First-principles data

Task: estimate the LAK on r²SCAN geometries result for SnO2:Sb (P42/mnm, 6.25% of the Sn sublattice, [Sb] = 1.7×10²¹ cm⁻³) (periodic array of neutral dopants, at the undoped r2SCAN lattice, no spin-orbit coupling) (remark: not checked against measurements).
Answer: height of the Fermi level above the conduction band bottom 1.505 eV